Computed values

DFT-PBEsol predicts that the neutral gallium self-interstitial in B2 Ga2 O7 Sr1 [No. 63] (48-site supercell, all Δμ = 0 relative to the elemental phases) has a defect formation enthalpy ΔH_f of 4.62 eV.

DFT (r2SCAN) gives Ca1 Fe1 Ge2 Mn1 [No. 119] an average DOS within approximately ±0.4 eV of the Fermi level of 0.635 states/eV per atom, a DOS spin polarization near E_F of -20.55 % and a maximum spin magnetic moment on a single atom of 3.523 Bohr magnetons.

DFT-PBEsol predicts that a (10-10)-oriented surface of Ni2 Rh7 [No. 162] (t_film = 7.9 Å) has a γ_surf of 2.66 J/m2.

r²SCAN0 gives a tin substitutional on thallium in Fe1 Na2 O4 Tl1 [No. 10] (1 of 4 replaced) (remark: doubtful: the run may have ended in a false, metastable or unconverged electronic or spin state) a calculated largest spacing between adjacent energy levels near the Fermi level of 2.928 eV, a calculated HOMO-LUMO gap of 0.000 eV, a total spin moment m_s of the cell of 0.000 Bohr magnetons and a maximum spin magnetic moment on a single atom of 4.182 Bohr magnetons.

DFT (r2SCAN) gives the (0001) surface of La2Pd6B [R-3m] (20.5 Å film) an average distance from each atom to its closest neighbor of 2.349 Å, a geometric slab thickness excluding atomic radii of 18.60 Å and a closest atom–atom distance of 2.131 Å.

MS-B86bl predicts that Ni1 Rh1 Ta3 V3 [No. 146] has a volume per atom of 14.8 A^3/atom.

DFT (LDA) predicts that a (11-20) slab of Ge1 Hg1 S1 (approximately 9 Å thick) has an ionization potential of 4.94 eV.

hybrid DFT (HSE06) gives a neutral Ni vacancy in Y5Ni2As [Fmmm] (32-atom cell, from the pure elements) (remark: doubtful: it includes the strain energy of another functional's geometry) a defect formation enthalpy ΔH_f of 1.52 eV.